DFT results

[RPA, on RPBE's structures] orthorhombic Ag₅In₇Na(011) surface [Imm2] (remark: relaxed again to a volume 10% larger than its try's): RPA adsorption energy of CO = 0.00 eV
[RPA, on RPBE's structures] monoclinic Ag₂O₄SiZn(010) surface [Pc], sites: 1: RPA adsorption energy of CO = -0.25 eV
[RPA, on RPBE's structures] orthorhombic MoRu₂(311) surface [Cmcm], sites: 2: RPA adsorption energy of CO = -1.98 eV
[RPA, on RPBE's structures] orthorhombic Ni₄SiY(110) surface [Cmmm]: RPA adsorption energy of CO = -1.83 eV
[RPA, on RPBE's structures] Ca2Pd3Au4 [Fmmm], (001) surface: RPA adsorption energy of CO = -0.31 eV
[RPA, on RPBE's structures] tetragonal Sb₂Ti₅Zn(110) surface [I4/mcm], sites: 1: RPA adsorption energy of CO = -3.26 eV
[RPA, on RPBE's structures] orthorhombic CCoNd₂(001) surface [Immm]: RPA adsorption energy of CO = -1.91 eV
[RPA, on RPBE's structures] tetragonal PrRuSi(001) surface [P4/nmm]: RPA adsorption energy of CO = -0.58 eV
[RPA, on RPBE's structures] orthorhombic CoMgSi₂(010) surface [Cmcm]: RPA adsorption energy of CO = -0.45 eV
[RPA, on RPBE's structures] YCuSb2 [P4/nmm], (001) surface: RPA adsorption energy of CO = -0.50 eV
[RPA, on RPBE's structures] orthorhombic Ho₂Ni₂Pb(010) surface [Cmmm]: RPA adsorption energy of CO = -1.75 eV
[RPA, on RPBE's structures] trigonal Zr₂CH(0001) surface [P3m1]: RPA adsorption energy of CO = -2.73 eV